DFT results

Formula; Space group; System; Theory; Remark; Surface energy [J/m2]
(100)-oriented Bi3ScS6 surface; P21/m, monoclinic; -; r2SCAN+rVV10; -; 0.3
(110)-oriented HfAu surface; P4/nmm, tetragonal; -; r²SCAN; -; 1.6
(110)-oriented HgCd3Te4 surface; P-43m, cubic; -; r2SCAN+rVV10; -; 0.3
(110)-oriented Ca3Pb2Ga2SiO12 surface; I41/acd, tetragonal; -; r²SCAN; may be polar; 1.4
V3Re; Fm-3m; (211) surface; r²SCAN; -; 3.2
(100)-oriented CuInSnSe4 surface; I-4, tetragonal; -; r²SCAN; -; 0.4
(0001)-oriented Au4Cd10As surface; R3m, rhombohedral; -; r²SCAN; perhaps lowered by a distortion; 0.5
(103)-oriented InSn2I5 surface; I4/mcm, tetragonal; -; r2SCAN+rVV10; -; 0.2
(001)-oriented CaTi2SnO6 surface; Amm2, orthorhombic; -; r²SCAN; may be polar; 1.1
TlMoO2(PO4); Fddd, orthorhombic; (111) face; r²SCAN; -; 0.3
(20-21)-oriented Fe2Zn surface; P-3m1, trigonal; -; r2SCAN+rVV10; -; 2.2
(0001)-oriented LiSc3Rh4 surface; R-3m, rhombohedral; -; r²SCAN; -; 1.7